First-principles data

* 4H-SiC [P63mc], Cd on Si's site, 4H polytype, charge 0, spin 1, on the hexagonal site of Si, about Cs symmetry, nucleus: Si with 4 C at 1.84 to 1.89 Å, 1.84 Å from the atom with the most spin, mean of 2 alike: HSE06 (remark: the isotropic part lacks core polarization) isotropic ²⁹Si hyperfine parameter A_iso 10.4 MHz, ²⁹Si anisotropic hyperfine parameter b (with A∥ = a + 2b) -0.20 MHz
* sinoite (Si2N2O), Al–O complex (AlSi–ON), charge +1, spin 1/2, about C1 symmetry, nucleus: Si with 1 O at 1.61 Å and 3 N at 1.70 to 1.78 Å, 1.78 Å from the atom with the most spin: HSE06 (remark: the isotropic part lacks core polarization) isotropic ²⁹Si hyperfine parameter A_iso 24.3 MHz, ²⁹Si anisotropic hyperfine parameter b (with A∥ = a + 2b) 0.28 MHz